First-principles data

* rhombohedral Bi, (11-20) face, 6.9 Å thin film: PBE average nearest-neighbour interatomic distance 2.951 Å, slab thickness between the outermost nuclei 4.301 Å, smallest interatomic separation 2.855 Å
* CsCl-type RuTi, (110) face, 4.4 Å thin film: PBE average nearest-neighbour interatomic distance 2.525 Å, slab thickness between the outermost nuclei 2.095 Å, smallest interatomic separation 2.525 Å
* rhombohedral InGa3AlP5 (R3m, No. 160), (11-20) face, 5.9 Å thin film: r²SCAN average nearest-neighbour interatomic distance 2.354 Å, slab thickness between the outermost nuclei 4.673 Å, smallest interatomic separation 2.314 Å
* trigonal Pb3S2Se (P-3m1, No. 164), (11-20) face, 4.2 Å thin film: LDA average nearest-neighbour interatomic distance 2.687 Å, slab thickness between the outermost nuclei 2.106 Å, smallest interatomic separation 2.666 Å
* rhombohedral InCu3O2 (R-3m, No. 166), (0001) face, 9.7 Å thin film: PBEsol average nearest-neighbour interatomic distance 1.916 Å, slab thickness between the outermost nuclei 7.917 Å, smallest interatomic separation 1.815 Å
* tetragonal Cs3K2Cl5 (P4/mmm, No. 123), (110) face, 8.6 Å thin film: PBE average nearest-neighbour interatomic distance 3.385 Å, slab thickness between the outermost nuclei 6.085 Å, smallest interatomic separation 3.164 Å
* hexagonal NbMoN2 (P-6m2, No. 187), (11-20) face, 7.3 Å thin film: PBEsol average nearest-neighbour interatomic distance 2.078 Å, slab thickness between the outermost nuclei 5.837 Å, smallest interatomic separation 2.016 Å
* orthorhombic Sn3ZnO4 (Pmm2, No. 25), 2D slab, N = 2 layers: r²SCAN+D3(BJ) average nearest-neighbour interatomic distance 2.093 Å, geometric thickness (center to center of the outermost atoms) 7.143 Å, average interlayer spacing 4.834 Å
* orthorhombic Cd3SSeTe (Imm2, No. 44), (010) face, 11.1 Å thin film: PBE average nearest-neighbour interatomic distance 2.631 Å, slab thickness between the outermost nuclei 9.581 Å, smallest interatomic separation 2.516 Å
* orthorhombic HfZrTiN3 (Imm2, No. 44), (010) face, 9.0 Å thin film: PBE average nearest-neighbour interatomic distance 2.147 Å, slab thickness between the outermost nuclei 6.852 Å, smallest interatomic separation 2.061 Å
* Pd2TeSe2S, 2D slab: PBE average nearest-neighbour interatomic distance 2.394 Å, geometric thickness (center to center of the outermost atoms) 1.801 Å, lattice constant a 5.735 Å, lattice parameter b 5.920 Å, avg. distance from Se to its 3 NNs 2.462 Å, avg. distance from S to its 3 NNs 2.339 Å
* rhombohedral WSSe (R3m, No. 160), 2D slab, N = 2 layers: PBE+D3(BJ) average nearest-neighbour interatomic distance 2.454 Å, geometric thickness (center to center of the outermost atoms) 9.524 Å, average interlayer spacing 6.262 Å
* α-SnS (Pnma, No. 62), 2D slab, N = 2 layers: rVV10 average nearest-neighbour interatomic distance 2.645 Å, geometric thickness (center to center of the outermost atoms) 8.674 Å, average interlayer spacing 5.759 Å
* Cu3Au-type ScPt3, (111) face, 4.6 Å thin film: PBE average nearest-neighbour interatomic distance 2.765 Å, slab thickness between the outermost nuclei 2.267 Å, smallest interatomic separation 2.765 Å
* hexagonal close-packed Mg, (10-10) face, 5.5 Å thin film: PBEsol average nearest-neighbour interatomic distance 3.090 Å, slab thickness between the outermost nuclei 3.428 Å, smallest interatomic separation 3.090 Å
* orthorhombic TiO2 (Pnma, No. 62), (010) face, 7.5 Å thin film: PBE average nearest-neighbour interatomic distance 1.823 Å, slab thickness between the outermost nuclei 6.068 Å, smallest interatomic separation 1.817 Å
* tetragonal AgGaS2, (110) face, 14.0 Å thin film: r²SCAN average nearest-neighbour interatomic distance 2.319 Å, slab thickness between the outermost nuclei 13.23 Å, smallest interatomic separation 2.159 Å
* tetragonal Co2Cu (I4/mmm, No. 139), (110) face, 5.4 Å thin film: PBE average nearest-neighbour interatomic distance 2.424 Å, slab thickness between the outermost nuclei 3.634 Å, smallest interatomic separation 2.358 Å
* orthorhombic TiPtSiGe (Pmn21, No. 31), (100) face, 3.6 Å thin film: PBE average nearest-neighbour interatomic distance 2.406 Å, slab thickness between the outermost nuclei 2.553 Å, smallest interatomic separation 2.330 Å
* orthorhombic NbWMo (Fmm2, No. 42), (100) face, 6.3 Å thin film: PBEsol average nearest-neighbour interatomic distance 2.583 Å, slab thickness between the outermost nuclei 4.843 Å, smallest interatomic separation 2.544 Å
* ReSSe (P-3m1), sheet, 2 layers: PBE+D3(BJ) average nearest-neighbour interatomic distance 2.443 Å, geometric thickness (center to center of the outermost atoms) 9.894 Å, average interlayer spacing 6.333 Å
* hexagonal ZrN (P63/mmc, No. 194), (10-10) face, 5.5 Å thin film: PBE average nearest-neighbour interatomic distance 2.207 Å, slab thickness between the outermost nuclei 4.069 Å, smallest interatomic separation 2.187 Å
* monoclinic HfZrS4 (C2/m, No. 12), 2D slab, 1-layer-thick film: r²SCAN+D3(BJ) average nearest-neighbour interatomic distance 2.547 Å, geometric thickness (center to center of the outermost atoms) 2.880 Å, lattice constant a 3.658 Å, lattice parameter b 6.334 Å
* monoclinic TiIrSi2 (P21/m, No. 11), (001) face, 6.0 Å thin film: r²SCAN average nearest-neighbour interatomic distance 2.392 Å, slab thickness between the outermost nuclei 5.282 Å, smallest interatomic separation 2.348 Å